{"formula": "KMgP", "sg": "P4/nmm", "xc": "DFT (r2SCAN)", "remark": "without LO-TO splitting", "maximum zone-center phonon frequency (no LO-TO splitting) [1/cm]": 349}
{"formula": "tetragonal BaCaHf₂O₆", "sg": "#123", "xc": "DFT-PBE", "E_form [eV/atom]": -3.32}
{"formula": "rhombohedral Fe₄Ni", "sg": "#166", "xc": "SevenNet-0 (machine-learned potential)", "E_form [eV/atom]": 0.01}
{"formula": "monoclinic HfSn₃O₈", "sg": "#3", "xc": "DFT-PBE", "average volume per atom [Å³ per atom]": 12.4}
{"formula": "rhombohedral Li₂TaNbO₆", "sg": "#148", "xc": "DFT-PBE", "hole effective mass m_h* harmonically averaged over directions [m_e]": 1.852}
{"formula": "Hg2WO4", "sg": "I4/mmm", "xc": "DFT-PBE", "ρ [g/cc]": 9.818, "average nearest-neighbor distance [Å]": 2.146, "cell length a [Å]": 3.814, "lattice constant c [Å]": 15.09, "average of the 4 shortest interatomic distances from the W site [Å]": 1.907}
{"formula": "monoclinic GeSi₃C₃Sn", "sg": "#6", "case": "+1.5% uniaxial strain along [001], other dimensions held", "xc": "DFT (r2SCAN)", "average nearest-neighbor distance [Å]": 1.991, "d_min(Si–first shell) [Å]": 1.867, "distance from silicon to the furthest atom in its first coordination sphere [Å]": 2.054}
{"formula": "rhombohedral Ga₃Al₂N₂Sb₃", "sg": "#160", "xc": "PBE+D3", "average volume per atom [Å³ per atom]": 20.7}
{"formula": "CdHgSSe", "sg": "R3m", "case": "+2.4% uniaxial strain along [0001], other dimensions held", "xc": "HSEsol", "calculated band gap E_g [eV]": 0.60}
{"formula": "monoclinic Ta₃Nb₂C₅", "sg": "#12", "case": "-1% uniaxial strain along [010]", "xc": "DFT (r2SCAN)", "density of states within about 0.2 eV of the Fermi energy [states/eV per atom]": 0.317, "E(ε) − E(0) [meV per atom]": 1.941, "axial stress under uniaxial loading (tensile positive) [GPa]": -5.427}
{"formula": "orthorhombic HfZrTi₂Se₈", "sg": "#25", "xc": "MACE-MPA-0 (machine-learned potential)", "wavenumber of the lowest-lying optical phonon at the Brillouin zone centre (negative if imaginary) [1/cm]": -40.72}
{"formula": "hexagonal InGaO₃", "case": "+2% biaxial strain in the (0001) plane", "xc": "rev-vdW-DF2", "CBM effective mass [m_e]": 0.18}